Simulation summary

MgCdZn2Te4 in No. 160 was studied in DFT-PBEsol, where its volume equals 30.7 Å³/atom.

HgRh2NiC in No. 123 was studied in MACE-MPA-0 (machine-learned potential), where its volume equals 13.1 Å³/atom.